DFT results

[ωB97M-V/C-PCM//B3LYP-D4] Si–Si oxidation by HO2⁻(aq) in silicon modeled as the Si(SiH3)F2-SiH3 cluster, microsolvated by 6 additional H2O, c(etchant) = 1 mol/L, oxidation in multiple steps (remark: this method missed its lab check; no saddle was found, so a constrained structure stands in for it): G(TS1) − G(separated reactants) for Si–O formation at 25 °C = 18.2 kJ/mol
[ωB97M-V/C-PCM//B3LYP-D4] neutral aqueous hydrolysis of SiH(OH)2-H at the Si–H bond, neat H₂O, associative path, 3 added explicit H₂O (remark: this method missed its lab check; in ωB97M-V/SMD it lies below a neighboring minimum, so is no barrier from that side): Gibbs free energy difference ΔG at 25 °C of transition state 1 (Si-O formation accompanied by H transfer) with respect to the sum of the isolated reactants = 77.1 kJ/mol
[PBE0-D3(BJ)/SMD//B3LYP-D4] Si–O bond cleavage in Si(OH)3-OGa(OH)2(H2O) (gallium silicate cluster model) by H3PO4 in aqueous solution, 3 additional explicit H₂O, etchant at 1 mol L⁻¹, associative reaction path (remark: this method missed its lab check; includes the metal's uptake of water; the metal may hold too few waters; forms with a further bridge, which can be much lower, were left out): G(TS1) − G(separated reactants) for Si–O formation at 25 °C = 48.8 kJ/mol
[PBE0-D3(BJ)/SMD//B3LYP-D4] etch reaction in which HCl in water breaks the Zn-O bond of Zn(OH)(H2O)2-OGa(OH)2(H2O) (a cluster mimicking IGZO, ITO or another oxide of In, Ga, Zn or Sn), 3 additional explicit water molecules, 1 M preassociated etchant, incoming ligand binds to the metal first (remark: this method missed its lab check; includes the metal's uptake of water; the metal may hold too few waters; forms with a further bridge, which can be much lower, were left out): G(TS1) − G(separated reactants) for Zn–Cl formation at 25 °C = -43.8 kJ/mol
[ωB97M-V/SMD//B3LYP-D4] oxidation in aqueous solution of the Si-Si bond in Si(OH)F-Si on an edge of a ten-silicon-atom cage capped with H, mimicking a (100) face, by CH3C(O)OOH together with HF, multi-step oxidation pathway, 3 extra explicit waters, 1 mol L⁻¹ pre-associated etchant (remark: this method missed its lab check; in ωB97M-V/SMD it lies below a neighboring minimum, so is no barrier from that side): Gibbs free energy difference ΔG at 25 °C of transition state 1 (Si-O formation accompanied by H transfer) with respect to the sum of the isolated reactants = 40.2 kJ/mol, ΔG of TS2 vs. separated reactants (H transfer, 25 °C) = 38.1 kJ/mol